Task: estimate the optB88-vdW result for an Al$_{4}$CuPt(11-20) slab (#166) (4.1 Å thick film).
Answer: work function 4.70 eV

Task: estimate the PBE result for a PdBi(11-20) slab (#194) (8.6 Å thick film).
Answer: work function 4.27 eV